Zn<sub>2</sub>Ge<sub>2</sub>Bi<sub>3</sub>As (C2) (same cell size and shape as Zn<sub>2</sub>Sn<sub>2</sub>Bi<sub>3</sub>As) was studied in SG4, where its density of states within about 0.2 eV of the Fermi level equals 0.114 states/eV per atom.
Within GGA-PBEsol, BaLaAgS<sub>3</sub> (Cmcm) is found to have a bulk modulus of 50 GPa.
Within rev-vdW-DF2, WMoSn (I4/mmm) is found to have a density of states within about 0.2 eV of the Fermi level of 0.346 states/eV per atom.
SrCaAuSb (F-43m) (+1.5% axial strain along [100] at fixed cross-section) was studied in GW (G0W0@HSE06), where its calculated smallest direct gap equals 0.724 eV.
Within MACE-MPA-0 (machine-learned potential), ZnAg<sub>6</sub>Al (P-6m2) is found to have an elastic constant C44 of 19.42 GPa, a Poisson's ratio (Hill average) of 0.371, a longitudinal speed of sound in a polycrystal of 3.575 km/s, a transverse speed of sound in a polycrystal of 1.620 km/s and an elastic Debye temperature of 211.0 K.
Ti<sub>3</sub>Si<sub>4</sub> (I4/mmm) (same cell size and shape as W<sub>3</sub>Si<sub>4</sub>) was studied in PBEsol+DMFT, where its calculated band gap equals 0.0 eV.
Within SG4, YScInN<sub>3</sub> (P3m1) is found to have an electron effective mass of 0.46 m_e.
Ni3In (Pm-3m) (-2.4% uniaxial strain along [001]) was studied in r2SCAN+rVV10, where its magnetic moment equals 0.2 μB/atom.
KSrRhF<sub>6</sub> (P312) was studied in DFT-LDA, where its volume equals 16 Å³/atom.
Within r2SCAN+D3(BJ)-ATM, SbInO3 (Pna21) is found to have a mean electronic relative permittivity of 5.193 and a long-wavelength refractive index (mean over directions) of 2.279.
Within GGA-PBEsol, CuIn<sub>4</sub>Sb<sub>4</sub>S (R3m) is found to have a formation energy of 0.0 eV/atom.
Within r²SCAN, MgMnNi2C (P4/mmm, no. 123) (remark: not the ground state; doubtful) is found to have a lowest optical phonon at the zone centre (negative if imaginary) of 132.3 cm⁻¹.
Within HSE, BaTiAs2 (P63/mmc) (on the lattice of BaHfAs2) is found to have a calculated band gap of 0.0 eV.
Within PET-MAD-S 1.6 (machine-learned potential), AlB<sub>4</sub>N<sub>5</sub> (I-4m2) (at p = 7.5 GPa) is found to have a volume of 7 Å³/atom.
CaSc<sub>2</sub>Au<sub>3</sub> (P4/mmm) was studied in r²SCAN, where its volume equals 21 Å³/atom.
Within r²SCAN, K<sub>2</sub>HOCl (P2<sub>1</sub>/m) (under uniaxial strain of -1% in the [001] direction) is found to have a volume of 21 Å³/atom.